DFT results

We ran r2SCAN+rVV10 on PdTe4 (Pmna) and found that its interband contribution to ε2 at 3 eV is 12 and its interband contribution to ε2 at 5 eV is 3.3.

When La8SiP3Cl4 (R-3m) is calculated with r2SCAN+rVV10, the interband contribution to ε2 at 0.5 eV is 27, the interband contribution to ε2 at 0.75 eV is 30, the interband contribution to ε2 at 1 eV is 11, the interband contribution to ε2 at 1.25 eV is 5.1, the interband contribution to ε2 at 1.5 eV is 3.0 and the interband contribution to ε2 at 2 eV is 3.2.

When MgRh2 (P63/mmc) is calculated with r²SCAN, the interband contribution to ε2 at 3 eV is 18 and the interband contribution to ε2 at 5 eV is 5.5.

We ran r²SCAN on cubic GaInYLa (No. 216) and found that its interband contribution to ε2 at 0.5 eV is 7.3, its interband contribution to ε2 at 0.75 eV is 21, its interband contribution to ε2 at 1 eV is 30, its interband contribution to ε2 at 1.25 eV is 54, its interband contribution to ε2 at 1.5 eV is 39 and its interband contribution to ε2 at 2 eV is 25.

We ran r²SCAN on tetragonal Rh₂TiSc (No. 123) and found that its interband contribution to ε2 at 0.5 eV is 39, its interband contribution to ε2 at 0.75 eV is 33, its interband contribution to ε2 at 1 eV is 30, its interband contribution to ε2 at 1.25 eV is 29, its interband contribution to ε2 at 1.5 eV is 21 and its interband contribution to ε2 at 2 eV is 14.

When rhombohedral SnMgTe₂ (No. 166) is calculated with r2SCAN+rVV10, the interband contribution to ε2 at 3 eV is 33 and the interband contribution to ε2 at 5 eV is 5.8.

When cubic PdIrYLa (No. 216) is calculated with r²SCAN, the interband contribution to ε2 at 3 eV is 12 and the interband contribution to ε2 at 5 eV is 8.2.

We ran r²SCAN on orthorhombic Pt₂LaGe (No. 62) and found that its interband contribution to ε2 at 3 eV is 15 and its interband contribution to ε2 at 5 eV is 9.1.